| crystal | space group | system | functional | remark | result | lab value |
|---|---|---|---|---|---|---|
| ScCoNiGe2 | I-4m2 | - | GGA-PBEsol | - | mean density of states in a window of roughly ±0.2 eV centred on EF 0.706 states/eV per atom; spin polarisation in the vicinity of the Fermi level 16.10 %; largest local magnetic moment (spin contribution) 0.582 Bohr magnetons | - |
| MgCdCo2Te4 | I-4m2 | - | BEEF-vdW | - | mean density of states in a window of roughly ±0.2 eV centred on EF 0.596 states/eV per atom; spin polarisation in the vicinity of the Fermi level -12.09 %; largest local magnetic moment (spin contribution) 1.169 Bohr magnetons | - |
| VW2Si6 | Immm | - | vdW-DF | - | mean density of states in a window of roughly ±0.2 eV centred on EF 0.301 states/eV per atom | - |
| CrPt | Pmma | - | GGA-PBEsol | not the ground state; doubtful | mean density of states in a window of roughly ±0.2 eV centred on EF 0.915 states/eV per atom; mean Fermi speed 2.783 10⁵ m/s; VRH shear modulus G 152.2 GPa; Young's modulus E in the Hill approximation 389.8 GPa; Poisson's ratio (Voigt–Reuss–Hill average) 0.281; polycrystalline longitudinal sound velocity 5.630 km/s | - |
| Ta4IrCu3 | Pmmm | +0.75% uniaxial strain along [010] | optB86b-vdW | - | mean density of states in a window of roughly ±0.2 eV centred on EF 0.751 states/eV per atom | - |
| NbW4Mo5 | P4/mmm | +2% uniaxial strain along [001] | r²SCAN | - | mean density of states in a window of roughly ±0.2 eV centred on EF 0.573 states/eV per atom; uniaxial stress σ (positive in tension) 8.073 GPa | - |
| Sb3Al2P4As | R3m | - | LAK | - | mean density of states in a window of roughly ±0.2 eV centred on EF 0.086 states/eV per atom | - |
| CoPt3 | Pm-3m | +1% uniaxial strain along [001], other dimensions held | WC | - | mean density of states in a window of roughly ±0.2 eV centred on EF 1.402 states/eV per atom; mean Fermi speed 3.274 10⁵ m/s; spin polarisation in the vicinity of the Fermi level -40.00 %; largest local magnetic moment (spin contribution) 1.891 Bohr magnetons; magnetocrystalline anisotropy per atom (positive favours an easy axis over an easy plane) 0.037 meV/atom; magnetocrystalline anisotropy energy per unit volume (positive values favor an easy axis) 0.423 MJ/m³ | Co0.25Pt0.75 (alloy, disordered fcc, Fm-3m): magnetic anisotropy constant = 0.25 MJ/m³ (perpendicular anisotropy energy, (111)-textured 200 Å-class film grown at 200 °C on Pt underlayer); unstrained CoPt3 (L1_2 ordered, Pm-3m): ordered moment = 1.64 μB (for Co, bulk, chemically ordered, polarized neutron scattering) |
| Y5LiIn4 | P4/mmm | - | BLYP | - | mean density of states in a window of roughly ±0.2 eV centred on EF 0.738 states/eV per atom | - |
| HfVS3Te | P3m1 | - | HSE | - | mean density of states in a window of roughly ±0.2 eV centred on EF 0.138 states/eV per atom; spin polarisation in the vicinity of the Fermi level 51.39 %; largest local magnetic moment (spin contribution) 1.736 Bohr magnetons | - |
| Np | P4/nmm | +1.2% biaxial strain in the (001) plane | GGA-PBEsol | - | mean density of states in a window of roughly ±0.2 eV centred on EF 2.273 states/eV per atom; mean Fermi speed 2.031 10⁵ m/s; average in-plane stress (σxx + σyy)/2 (tensile > 0) 5.591 GPa | - |
| Pb2Si3C2Ge3 | R3m | on the lattice of Hf2Si3C2Ge3 | GGA-PBEsol | - | mean density of states in a window of roughly ±0.2 eV centred on EF 0.233 states/eV per atom | - |